Calculated properties

Ag2Au9Zn4 (P-3m1, No. 164) by r2SCAN meta-GGA => (ρλ)_max (worst transport axis) 12.9 ×10⁻¹⁶ Ω m²
Sr4InO5 (I4, No. 79) by r2SCAN meta-GGA => (ρλ)_max (worst transport axis) 569 ×10⁻¹⁶ Ω m²
AgAu2In2 (Pmmn, No. 59) by r2SCAN meta-GGA => (ρλ)_max (worst transport axis) 16.0 ×10⁻¹⁶ Ω m²
Ca2YScSe4 (P2/m, No. 10) by r2SCAN meta-GGA => (ρλ)_max (worst transport axis) 28.6 ×10⁻¹⁶ Ω m²
Cu4AlS4 (I-42m, No. 121) by r2SCAN meta-GGA => (ρλ)_max (worst transport axis) 22.6 ×10⁻¹⁶ Ω m²
La3IrPd2 (Cmmm, No. 65) by r2SCAN meta-GGA => (ρλ)_max (worst transport axis) 19.5 ×10⁻¹⁶ Ω m²
ScRuZn (Imma) by r2SCAN meta-GGA => (ρλ)_max (worst transport axis) 12.5 ×10⁻¹⁶ Ω m², degree of spin polarization of the current -17 %
La2YAl3 (Cmmm, No. 65) by r2SCAN meta-GGA => (ρλ)_max (worst transport axis) 35.0 ×10⁻¹⁶ Ω m²
HfTiNb (C2/m, No. 12) by r2SCAN meta-GGA => (ρλ)_max (worst transport axis) 16.9 ×10⁻¹⁶ Ω m²
SrPd2In5 (Immm) by r2SCAN meta-GGA => (ρλ)_max (worst transport axis) 24.6 ×10⁻¹⁶ Ω m²
BaMg2In (P4/nmm, No. 129) by r2SCAN meta-GGA => (ρλ)_max (worst transport axis) 52.7 ×10⁻¹⁶ Ω m²
Ag2BiCuF8 (P-1) by r2SCAN+U => (ρλ)_max (worst transport axis) 175 ×10⁻¹⁶ Ω m², degree of spin polarization of the current 100 %
LaAg2Sn2 (P2_1/m, No. 11) by r2SCAN meta-GGA => (ρλ)_max (worst transport axis) 29.3 ×10⁻¹⁶ Ω m²
SrBiO3 (R-3c, No. 167) by r2SCAN meta-GGA => (ρλ)_max (worst transport axis) 29.1 ×10⁻¹⁶ Ω m²
Ca2Pt (P-62m, No. 189) by r2SCAN meta-GGA => (ρλ)_max (worst transport axis) 37.1 ×10⁻¹⁶ Ω m²
CaLaCu2 (Amm2, No. 38) by r2SCAN meta-GGA => (ρλ)_max (worst transport axis) 30.3 ×10⁻¹⁶ Ω m²